First-principles data

Q: What does HSE06@PBE give for an ultrathin sheet of tin(II) selenide (SnSe)?
A: The calculated Eg^dir is 1.381 eV.

Task: estimate the r²SCAN result for Ni4SiGe3 (space group Pm) (+3% biaxial strain in the (001) plane).
Answer: calculated energy band gap 0.0 eV

Task: estimate the PET-OMat-S (machine-learned potential) result for tetragonal RuCoSi₄ (space group No. 123).
Answer: elastic stiffness coefficient c44 72.77 GPa

Q: What does r²SCAN give for tetragonal AgCuSn (space group No. 139) (uniaxial strain ε = +1% along [110])?
A: The lattice constant a is 4.199 angstrom, the c is 12.58 angstrom, the theoretical density is 8.687 g/cm^3, the average nearest-neighbor distance is 2.711 angstrom, the minimum first-shell distance around Ag is 2.692 angstrom and the longest Ag bond length in the first coordination shell is 2.989 angstrom.